Simulation summary

r²SCAN molecular dynamics gives the recoil ejection of OH from the surface of hydroxylated monoclinic ZrO2(001), with 7.5 bridging OH per nm² (kick along the outward normal to the group OH as a whole, which has 2 O-Zr bonds to the surface and whose O lies 0.48 Å below the highest atom, 1.07 nm² cell at 0 K, one trajectory after a recoil of 7.275 eV) a z(6.06 fs) − z(0) for OH of 0.54 angstrom, a z(12.74 fs) − z(0) for OH of 1.06 angstrom, a z(20.37 fs) − z(0) for OH of 1.58 angstrom, a z(27.59 fs) − z(0) for OH of 2.00 angstrom, a z(38.09 fs) − z(0) for OH of 2.54 angstrom and a z(49.99 fs) − z(0) for OH of 3.05 angstrom.